First-principles data

Crystal & Method & Remark & Result \\
\hline
CdCl2(0001) (R-3m) on a ZnSe(111)A (F-43m) substrate & r2SCAN+rVV10 & - & work of interfacial separation 0.284 J m-2; closest atomic contact across the interface 2.99 Å; interface dipole Δ -0.452 eV \\
Pmmn Ag3Sn(100) on Pbcn CaNb2O6(100) & r2SCAN+rVV10 & this method failed a lab check: work of separation & work of interfacial separation 0.587 J m-2 \\
BaO(100) (Fm-3m) on a BaTe(100) (Fm-3m) substrate & r2SCAN+rVV10 & - & work of interfacial separation 0.412 J m-2; closest atomic contact across the interface 2.54 Å; interface dipole Δ -1.34 eV \\
TiO2(110) (P4_2/mnm) on an In4Sn3O12(01-1) (P-1) substrate & r2SCAN+rVV10 & - & work of interfacial separation 1.28 J m-2; closest atomic contact across the interface 1.88 Å; interface dipole Δ 0.0685 eV \\
NaCl(100) (Fm-3m) on a HfSe3(001) (P2_1/m) substrate & r2SCAN+rVV10 & - & work of interfacial separation 0.218 J m-2; closest atomic contact across the interface 3.37 Å; interface dipole Δ 0.0519 eV \\
Fm-3m TaC(100) on Fm-3m NbC(100) & r2SCAN+rVV10 & - & work of interfacial separation 3.81 J m-2; closest atomic contact across the interface 2.22 Å; Φ(TaC) − Φ(NbC) -0.0837 eV \\
C2/m Ni3Sn4(001) on Cmce FeSi2(110) & r2SCAN+rVV10 & this method failed a lab check: work of separation & work of interfacial separation 2.21 J m-2 \\
HfH2(101) (I4/mmm) on an InSb(100) (F-43m) substrate & r2SCAN+rVV10 & this method failed a lab check: work of separation & work of interfacial separation 1.24 J m-2 \\
LiBr(100) (Fm-3m) on a CaGeN2(001) (I-42d) substrate & r2SCAN+rVV10 & - & work of interfacial separation 0.788 J m-2; closest atomic contact across the interface 1.94 Å; interface dipole Δ 0.574 eV \\
CaF2(111) (Fm-3m) on a BaMg2As2(0001) (P-3m1) substrate & r2SCAN+rVV10 & - & work of interfacial separation 0.550 J m-2; closest atomic contact across the interface 1.94 Å; interface dipole Δ -0.477 eV \\
Ba3In2O6(001) (I4/mmm) on a ZrO2(001) (P4_2/nmc) substrate & r2SCAN+rVV10 & - & work of interfacial separation 1.19 J m-2; closest atomic contact across the interface 1.89 Å; interface dipole Δ -2.61 eV \\
InGaN2(010) (Pmc2_1) [wurtzite (10-10)] on an AlInN2(010) (Pmc2_1) [wurtzite (10-10)] substrate & r2SCAN+rVV10 & - & work of interfacial separation 3.81 J m-2; closest atomic contact across the interface 2.15 Å; interface dipole Δ 0.105 eV \\
Cr(110) on Y2SiO5(−111) (X2 oxyorthosilicate structure) & r2SCAN+rVV10 & this method failed a lab check: a work of adhesion's change between two substrates & work of separation (WoS) 1.61 J m-2; work of adhesion (capped at twice the metal surface energy) 1.61 J m-2; equilibrium wetting angle θeq 119 degrees \\
TiSi(210) (Pnma) on a SnO2(100) (P4_2/mnm) substrate & r2SCAN+rVV10 & this method failed a lab check: work of separation & work of interfacial separation 2.40 J m-2 \\
LiCl(100) (Fm-3m) on an InSe(0001) (P6_3/mmc) substrate, fit 2 & r2SCAN+rVV10 & - & work of interfacial separation 0.230 J m-2; closest atomic contact across the interface 3.21 Å; interface dipole Δ -0.0684 eV \\
Fm-3m RbCl(100) on I4/mmm Ca4Sb2O(001) & r2SCAN+rVV10 & - & work of interfacial separation 0.621 J m-2; closest atomic contact across the interface 2.90 Å; interface dipole Δ -1.86 eV \\
Ba2SnO4(001) (I4/mmm) on a MgO(100) (Fm-3m) substrate & r2SCAN+rVV10 & - & work of interfacial separation 0.740 J m-2; closest atomic contact across the interface 2.16 Å; interface dipole Δ -1.74 eV \\
La2O3(01-11) (P-3m1) on a ThO2(111) (Fm-3m) substrate, fit 2 & r2SCAN+rVV10 & - & work of interfacial separation 1.50 J m-2; closest atomic contact across the interface 2.40 Å; interface dipole Δ -0.945 eV \\
YGe3(010) (Cmcm) on a MgO(100) (Fm-3m) substrate, fit 2 & r2SCAN+rVV10 & this method failed a lab check: work of separation & work of interfacial separation 0.584 J m-2 \\
NaBr(100) (Fm-3m) on an AlInAs2(001) (P-4m2) [zincblende (100)] substrate & r2SCAN+rVV10 & - & work of interfacial separation 0.480 J m-2; closest atomic contact across the interface 3.05 Å; interface dipole Δ -1.01 eV \\
CaSnF6(01-12) (R-3) on a HfO2(011) (Pbca) substrate & r2SCAN+rVV10 & - & work of interfacial separation 1.02 J m-2; closest atomic contact across the interface 2.13 Å; interface dipole Δ 0.885 eV \\
R-3c InF3(01-12) on R-3 CaPdF6(01-12) & r2SCAN+rVV10 & - & work of interfacial separation 1.17 J m-2; closest atomic contact across the interface 2.16 Å; interface dipole Δ -0.501 eV \\
Fm-3m SrF2(110) on I4/mmm XeF2(110), fit 3 & r2SCAN+rVV10 & - & work of interfacial separation 0.244 J m-2; closest atomic contact across the interface 2.80 Å; interface dipole Δ 0.0961 eV \\
IrO2(110) (P4_2/mnm) on a NdTe(100) (Fm-3m) substrate & r2SCAN+rVV10 & - & work of interfacial separation 3.35 J m-2; closest atomic contact across the interface 2.35 Å; Φ(IrO2) − Φ(NdTe) 2.95 eV \\
NaCl(100) (Fm-3m) on a BaAgSb(11-20) (P6_3/mmc) substrate & r2SCAN+rVV10 & - & work of interfacial separation 0.389 J m-2; closest atomic contact across the interface 2.84 Å; interface dipole Δ -0.751 eV \\
Mg(0001) (P6_3/mmc) on a Ti3AlC2(0001) (P6_3/mmc) substrate & r2SCAN+rVV10 & - & work of interfacial separation 2.98 J m-2; closest atomic contact across the interface 3.08 Å; Φ(Mg) − Φ(Ti3AlC2) -0.947 eV \\
GaN(11-20) (P6_3mc) on a CaCN2(01-12) (R-3m) substrate & r2SCAN+rVV10 & - & work of interfacial separation 0.803 J m-2; closest atomic contact across the interface 2.07 Å; interface dipole Δ 1.05 eV \\
CdCl2(0001) (R-3m) on a RbPrSe2(10-11) (R-3m) substrate, fit 2 & r2SCAN+rVV10 & - & work of interfacial separation 0.164 J m-2; closest atomic contact across the interface 3.25 Å; interface dipole Δ 0.320 eV \\
Pt(111) (Fm-3m) on a Nb3Te4(11-20) (P6_3/m) substrate, fit 2 & r2SCAN+rVV10 & - & work of interfacial separation 1.99 J m-2; closest atomic contact across the interface 2.50 Å; Φ(Pt) − Φ(Nb3Te4) 1.26 eV \\
Pt(111) (Fm-3m) on a TiSe(10-10) (P6_3/mmc) substrate & r2SCAN+rVV10 & - & work of interfacial separation 3.42 J m-2; closest atomic contact across the interface 2.40 Å; Φ(Pt) − Φ(TiSe) 1.86 eV \\
Zr3GeO8(001) (I-42m) on a GaN(10-10) (P6_3mc) substrate & r2SCAN+rVV10 & - & work of interfacial separation 1.72 J m-2; closest atomic contact across the interface 1.93 Å; interface dipole Δ 0.226 eV \\
SrH2(001) (Pnma) on a LaCuO2(01-12) (R-3m) substrate & r2SCAN+rVV10 & - & work of interfacial separation 1.18 J m-2; closest atomic contact across the interface 2.44 Å; interface dipole Δ -0.422 eV \\